DFT results

crystal; symmetry; case; method; remark; result
CuSO4; C2/c, #15; -; LC-ωPBE; doubtful; median of the optical transition energies 18.76 eV
Be4CdTe5; P3m1, #156; -; r²SCAN; -; calculated energy band gap 1.38 eV
Ni3Se; Cmcm, #63; -; MACE-MPA-0 (machine-learned potential); -; enthalpy of formation 0.04 eV atom⁻¹
TiSHCl; R3m, #160; (0001) plane strained biaxially by +0.8%; LDA; -; volume per atom 13.9 Å^3/atom
MgIn2Se4; I-4, #82; -; HSE06+D3; -; "density ρ 4.777 g/cm³; average nearest-neighbor distance 2.580 Å; unit-cell parameter a 5.847 Å; c lattice constant 11.59 Å; shortest distance between indium and a neighbouring atom 2.591 Å"
ordered Ge6.5Si0.5C; Cm, #8; ε_[001] = -3%, uniaxial; HISS; -; volume per atom 18.8 Å^3/atom
Ir2Ni4In2C; P4/mmm, #123; -; PBEsol; -; volume per atom 12.7 Å^3/atom
InBPSb; P3m1; -1.2% uniaxial strain along [1-100]; MACE-MPA-0 (machine-learned potential); -; volume per atom 22.3 Å^3/atom